formula; space group; system; theory; remark; Fermi contact term of the ¹¹⁹Sn hyperfine interaction [MHz]; A_dip(¹¹⁹Sn) (A∥ = A_iso + 2A_dip) [MHz]
rutile SnO2; P42/mnm; Al on Sn's site next to Al on Sn's site, charge 0, spin 1, about C1 symmetry, nucleus: Sn with 6 O at 2.02 to 2.23 Å, 3.74 Å from the atom with the most spin; PBEsol on HSE06 geometries; "not a gapped ground state in this method; the isotropic part lacks core polarization"; 67.3; 2.16
monoclinic hafnium oxide; -; Lu substitutional on Hf neighboring a Sn substitutional on Hf (LuHf–SnHf), charge +1, spin 1, about C1 symmetry, nucleus: Sn with 6 O at 2.00 to 2.14 Å, part of the defect, 4.49 Å from the atom with the most spin; r2SCAN on HSE06 geometries; the isotropic part lacks core polarization; 49.3; 2.43